Formula; Symmetry; System; Theory; Remark; Result
Ti8Ni2CuAg; I4/mmm; -; r2SCAN; -; "electronic DOS in a window of about ±0.4 eV centered on the Fermi energy 0.694 states/eV per atom; isotropic shear modulus μ (Hill approximation) 55.87 GPa; polycrystalline Young's modulus (Hill) 147.7 GPa; Ti4NiCu–Ti4NiAg mixing energy (P4/mmm endmembers as reference) 12.83 meV atom⁻¹; Poisson's ratio (Hill) 0.322; polycrystalline P-wave velocity 5.921 km/s"
Ag4GaSn; C2/m; neutral Ag vacancy (next to 7 Ag, 1 Ga and 4 Sn), 24-atom cell; HSE06; -; electronic DOS in a window of about ±0.4 eV centered on the Fermi energy 0.246 states/eV per atom
orthorhombic TaLaN2O; Fmmm; -; mBJ; -; directionally averaged hole effective mass (harmonic mean) 2.340 mₑ
tetragonal Sn3Sb2As; I4/mmm; -; r2SCAN; -; ΔE_f 0.02 eV atom⁻¹
HfCuSn; P4/nmm; Mn substituting for Hf, 1 in 8; r2SCAN; -; "electronic DOS in a window of about ±0.4 eV centered on the Fermi energy 0.388 states/eV per atom; near-E_F spin polarization -4.64 %; net spin magnetization integrated over the cell 4.33 Bohr magnetons; maximum local spin moment 4.022 Bohr magnetons"
tetragonal Mn2NiCo; P4/mmm; -; LDA; -; "electronic DOS in a window of about ±0.4 eV centered on the Fermi energy 1.013 states/eV per atom; near-E_F spin polarization 23.66 %; maximum local spin moment 3.066 Bohr magnetons"
tetragonal Ga2Ru2Sc; P4/mbm; -; r2SCAN; -; electronic DOS in a window of about ±0.2 eV centered on the Fermi energy 0.343 states/eV per atom
Cr3Si-type SnMo3; -; Mo-site Ge, site fraction 1/24; HSEsol; -; electronic DOS in a window of about ±0.4 eV centered on the Fermi energy 0.453 states/eV per atom
monoclinic ZrHfN2; C2/m; (010) surface plane, film 7.9 angstroms in thickness; PBEsol; -; E_vac − E_F 3.90 eV
In2Sc3Mg; -; thin film exposing the (10-10) face, ~9 Å thick ({211} of the parent cubic lattice), outermost In replaced by Ga; PBEsol; -; "average nearest-neighbor distance 2.926 Å; thickness d from the bottommost to the topmost atom 7.134 Å; distance from a substituted site to the nearest host atom in the film 2.782 Å"
triclinic AuAgSrSiTe3Se; P1; -; PET-OMat-S (machine-learned potential); doubtful: the cell and its end members may not have kept one structure; SrAg2SiTe3Se–SrAu2SiTe3Se mixing energy (P1 endmembers as reference) -2.136 meV atom⁻¹
BaRh2Zn; R-3m; -; PET-OMat-S (machine-learned potential); -; "isotropic shear modulus μ (Hill approximation) 22.09 GPa; polycrystalline Young's modulus (Hill) 59.47 GPa; stiffness matrix element C11 155.9 GPa; stiffness matrix element C12 71.06 GPa; stiffness matrix element C13 19.92 GPa; stiffness matrix element C33 88.33 GPa"
Zr2Ni2P3; P-1; -; HSE06; -; electronic DOS in a window of about ±0.4 eV centered on the Fermi energy 0.292 states/eV per atom
trigonal GaIn7Se5S3; P3m1; S-site Sb (site 3 of 3), site fraction 1/12; rVV10; doubtful: the moment doesn't fit the electron count, so bands are partly filled on this k-mesh; "net spin magnetization integrated over the cell 0.810 Bohr magnetons; maximum local spin moment 0.137 Bohr magnetons"
SnScSr; -; thin film exposing the (100) face, slab thickness of about 7 Å, indexed in the ordered cell, Sc atoms nearest the surface replaced with Mn; r2SCAN; -; magnetization M 0.98 μB per atom
trigonal MnLiKCl6; P312; (11-20) surface plane, film 12.5 angstroms in thickness; EV93; -; magnetization M 0.33 μB per atom